Computed values

gas-phase reaction BCl2(Me-amd) → BCl2 + Me-amd, Me-amd: N,N'-dimethylacetamidinato by PBE0-D3(BJ) => shortest B-N distance to the leaving ligand in the reactant 1.567 Å, longest B-N distance to the leaving ligand in the reactant 1.570 Å, total Wiberg-Mayer bond order to the leaving ligand 1.51, Bader charge on the leaving ligand in the reactant -0.68 e, electronic dissociation energy to unrelaxed fragments 662 kJ/mol